1. BN [P-6m2], sheet, 2 layers: r2SCAN+rVV10 mean nearest-neighbour distance 1.444 Å, thickness t measured between outermost atomic centres 3.294 Å, mean layer spacing 3.292 Å